{"compound": "Zn2HgCdTe4", "space_group": "P3m1", "method": "r²SCAN", "formation energy [eV per atom]": -0.45}
{"compound": "AlGaAg2Zr2", "space_group": "P-6m2", "method": "r²SCAN", "formation energy [eV per atom]": -0.31}
{"compound": "In4CdSb4S", "space_group": "R3m", "method": "AM05", "formation energy [eV per atom]": -0.17}
{"compound": "Ga5Al3P8", "space_group": "P3m1", "method": "PET-OMat-S (machine-learned potential)", "formation energy [eV per atom]": -0.49}
{"compound": "AlPt2MgCa", "space_group": "I-4m2", "method": "LDA", "formation energy [eV per atom]": -0.90}
{"compound": "GaIn4BAs6", "space_group": "C222", "method": "PET-OMat-S (machine-learned potential)", "formation energy [eV per atom]": -0.09}
{"compound": "ZnHg3SeTe3", "space_group": "Pmm2", "method": "SOGGA", "formation energy [eV per atom]": -0.19}
{"compound": "Hg6S2Te3Se", "space_group": "Cm", "method": "PET-MAD-S 1.6 (machine-learned potential)", "formation energy [eV per atom]": -0.19}
{"compound": "GaAgMgCa", "space_group": "F-43m", "method": "MS2", "formation energy [eV per atom]": -0.26}
{"compound": "PdKCs2Cl5F", "space_group": "Cm", "method": "HSE06", "formation energy [eV per atom]": -1.60}
{"compound": "GaYSc6O12", "space_group": "R-3", "method": "r2SCAN+D3(BJ)", "formation energy [eV per atom]": -3.65}
{"compound": "Ag4Au", "space_group": "Immm", "method": "r²SCAN", "formation energy [eV per atom]": -0.04}